Si(100)-(2×1) with one OH and one H per dimer, all OH on the same side of the dimer row, reaction O-H* + O-Si(SiCl3)Cl2* → (O)2Si(SiCl3)Cl* + HCl (later ligand exchange; following O-H* + Si2Cl6 → O-Si(SiCl3)Cl2* + HCl; the grafted Si is bonded to one O of the surface; SiCl3 = trichlorosilyl), A = 1.18 nm² per surface cell by r²SCAN+rVV10 -> zero-point correction to the activation barrier -0.02 eV
α-cristobalite SiO2(101) with 4.9 single silanols per nm², etch step (*O)3SiF + HF(g) + H2O(g) → (*O)2SiF2 + *OH + H2O(g) (HF breaking the Si-O back bond, with H2O as the proton's relay), 1.63 nm² cell by r²SCAN+rVV10 -> zero-point correction to the activation barrier (from the adsorbed state) -0.05 eV, zero-point correction to the transition-state energy (relative to the separated reactants) 0.14 eV, zero-point correction to the co-adsorption energy of both molecules before reaction 0.19 eV, zero-point correction to the reaction energy (from the separated reactants to the separated products) 0.10 eV
2×1-reconstructed Si0.5Ge0.5(100) surface, one F per dimer atom, etch step (*Ge)2GeF2 + HF(g) → (*Ge)GeF3 + *GeH (HF breaking the Ge-Ge back bond; once the site has reacted with 1 F2), surface area of 1.22 nm² per cell by r²SCAN+rVV10 (remark: one random arrangement of the alloy) -> zero-point correction to the activation barrier (from the adsorbed state) -0.11 eV, zero-point correction to the transition-state energy (relative to the separated reactants) -0.04 eV, zero-point correction to the adsorption energy before reaction 0.08 eV, zero-point correction to the reaction energy (from the separated reactants to the product) 0.01 eV
otherwise H-covered Ge(001) with a (2×1) reconstruction, reaction Ge2H6(g) → GeH3* + GeH3* (dissociative adsorption) at the two atoms of one dimer (bare Ge and bare Ge), A = 2.56 nm² per surface cell by r²SCAN+rVV10 -> zero-point correction to the activation barrier (from the adsorbed state) -0.07 eV, zero-point correction to the transition-state energy (relative to the separated reactants) -0.06 eV, zero-point correction to the adsorption energy before reaction 0.01 eV
β-Si3N4(0001) with 6.0 NH2 and 6.0 NH per nm², etch step (*N)SiF3 + H2(g) → *NH + SiHF3(g) (H2 breaking the last Si-N back bond; once the site has reacted with 2 HF; the site also has a dative bond), 1.50 nm² cell by r²SCAN+rVV10 (remark: the reference surface relaxed to a lower form) -> zero-point correction to the activation barrier (from the adsorbed state) 0.11 eV, zero-point correction to the transition-state energy (relative to the separated reactants) 0.15 eV, zero-point correction to the adsorption energy before reaction 0.04 eV, zero-point correction to the reaction energy (from the separated reactants to the separated products) 0.22 eV